First-principles data

Within LAK on r2SCAN geometries, an O atom (bonded to 2 In and 1 Ga; 3.02 Å from the defect) at an O vacancy holding one H (charge +1; as H on metal; the missing O was bonded to 1 Ga and 3 Zn; nearest metals Ga at 1.8 Å, Zn at 1.9 Å, Zn at 2.9 Å, Zn at 3.1 Å and Ga at 3.3 Å) in a-InGaZnO$_{4}$ (cooling rate 3 K/ps) (remark: such values missed their lab check; a learned potential made the glass; includes a lasting rearrangement of the glass) is found to have a ¹⁷O QCC (C_Q) of 4.04 MHz.